Simulation summary

HSEsol run on BaIrIn₂(112̄0) surface (No. 160), 7.0 Å thick layer (remark: doubtful: it includes the strain energy of another functional's geometry) finished: E_surf = 0.77 J/m^2
LDA run on ZrTiSe₂Te₂, Te_Se⁰ defect in a sheet, 36-site supercell finished: calculated E_LUMO − E_HOMO = 0.000 eV